Computed values

## AgGaS2 (silver gallium sulfide) (space group R-3m)
r2SCAN+rVV10 results
average electron effective mass: 0.32 m_e

## ordered In0.125Ga0.125Al0.75As (space group Cm)
optPBE-vdW results
average electron effective mass: 0.11 m_e

## corundum-type In2O3 (space group R-3c)
BLYP results
average electron effective mass: 0.16 m_e
expt.: In2O3 (Ia-3): electron mass = 0.3 m_e (density-of-states)

## ilmenite lithium niobate, ε = +2.25% along [1-100], all other strain components zero
HSE06 results
remark: doubtful
average electron effective mass: 2.20 m_e

## RbSc2TlSe4 (space group P-6m2)
rMS-RPBEl results
average electron effective mass: 0.88 m_e

## LaAuO2 (space group P2/c)
PBEsol results
average electron effective mass: 0.40 m_e

## HfZr2S5Te (space group P1), biaxially strained by +2% in the (001) plane, cell otherwise fixed
HSE06+D3 results
remark: doubtful
average electron effective mass: 0.71 m_e

## hafnon (hafnium silicate), ε_[110] = +0.75%, uniaxial
r²SCAN results
remark: doubtful
average electron effective mass: 2.52 m_e

## ordered ZrPtSn0.25Ge0.25Si0.5 (space group Pm), ε_[001] = -2.4%, uniaxial
r²SCAN results
remark: doubtful
average electron effective mass: 1.16 m_e

## LaGaO3 (space group Pm-3m)
HSE06+D3 results
average electron effective mass: 0.47 m_e

## KSnAs (space group P63mc), (10-10)-plane biaxial strain: -1%
LDA results
average electron effective mass: 0.10 m_e

## C6H11F6N2P (space group P21/c), under 2 GPa pressure
rVV10 results
remark: doubtful: two programs disagree under rVV10
average electron effective mass: 3.54 m_e